Within r2SCAN, the (100) surface of SnGe2N2 (space group Cmc21) is found to have a surface energy σ of 0.89 J m⁻². Within Meep, on r²SCAN, hexagonal Al9 C16 Zr10 (space group P6_3/mmc) is found to have a WGP transmittance at 248 nm of 41 %.